monoclinic Cd2Nb2O7 in C2/m; rMS-RPBEl; computed minimum direct band gap: 3.587 eV
cubic HgIr7 in Fm-3m; MVS; spectral reflectance at 589 nm: 75.67 %; RI at 589 nm: 2.401; k at 589 nm: 5.283; RI at 193 nm: 1.063; k at 193 nm: 1.761
NbCrF6 in P4/mmm; PET-OMat-S (machine-learned potential); lowest zone-center optical phonon frequency (negative if imaginary): 23.26 cm^-1
triclinic C6H12Se2 in P-1, at 0.5 GPa; DFT (LDA); computed band gap E_g: 1.68 eV